Calculations on Hf1 Rh1 Sn1 (Pnma, no. 62) with DFT (PBEsol) yield a lowest optical phonon at the zone centre (negative if imaginary) of 68.67 cm⁻¹.
With hybrid DFT (HSE06), we obtain for In1 Pd1 Sr1 (P-62m, no. 189) a computed band gap of 0.0 eV.
With PET-OMat-S (machine-learned potential), we obtain for Cu2 Gd2 S5 (P4_2/m, no. 84) a lowest optical phonon at the zone centre (negative if imaginary) of 46.59 cm⁻¹.
With DFT-LDA, we obtain for a 2D sheet of Ga2 In1 Se2 Te1 (uniaxial ΔL/L_0 = +3% along the in-plane direction orthogonal to a shortest lattice vector) (remark: doubtful) an ionization energy of 5.2 eV.
Calculations on Ca7In3O2 (Cmmm) (at 1 GPa) with DFT (PBEsol) yield a computed band gap of 0.0 eV.
Calculations on Be2 S7 Zn5 (R3m, no. 160) ((0001) plane strained biaxially by +2%) with hybrid DFT (HSE06) yield a lattice constant a of 3.793 Å, a lattice constant c of 63.66 Å, a density of 3.575 g/cm³, a mean distance to the nearest neighbour of 2.263 Å, a shortest distance from S to its first shell of neighbours of 2.089 Å and a longest distance from S to its first shell of neighbours of 2.345 Å.
With PET-OMat-S (machine-learned potential), we obtain for rocksalt ZnO (Fm-3m, no. 225) (-0.75% [001] uniaxial strain) an energy relative to the unstrained cell of 0.204 meV/atom and a uniaxial stress, positive in tension of -0.813 GPa.
Calculations on C24H10F24N10Ir2 (P-1, no. 2) with r2SCAN+rVV10 (remark: without LO-TO splitting) yield a highest zone-center phonon frequency of 3295 cm-1.
Calculations on CdZn4S2Se3 (Imm2) (-3% biaxial strain in the (100) plane, other dimensions held) with hybrid DFT (HSE06) (remark: doubtful: two programs disagree under PBEsol) yield an energy relative to the unstrained cell of 20.62 meV/atom.
With DFT (r2SCAN), we obtain for Fe3 Pb4 (C2/m, no. 12) a density of states within about 0.4 eV of the Fermi level of 0.572 states/eV per atom and a largest spin moment on one atom of 2.945 μB.
Calculations on FeCu2Ga (P4/mmm) with DFT (r2SCAN) yield a density of states within about 0.2 eV of the Fermi level of 0.576 states/eV per atom, a mean Fermi velocity of 4.535 10⁵ m/s, a spin polarisation near the Fermi level of -41.69 % and a largest spin moment on one atom of 2.675 μB.
With SevenNet-0 (machine-learned potential), we obtain for Ba1 La5 Se8 (I-4, no. 82) a shear modulus (Hill average) of 20.86 GPa, a Young's modulus (Hill average) of 56.10 GPa, an elastic constant C11 of 95.60 GPa, an elastic constant C12 of 41.69 GPa, an elastic constant C13 of 40.18 GPa and an elastic constant C33 of 106.5 GPa.